{"formula": "cubic Pt₂Yb", "sg": "Fd3̄m", "case": "Ir-on-Pt substitution, 1 in 16", "xc": "GGA-PBEsol", "remark": "doubtful", "density of states within about 0.4 eV of the Fermi level [states/eV per atom]": 4.295}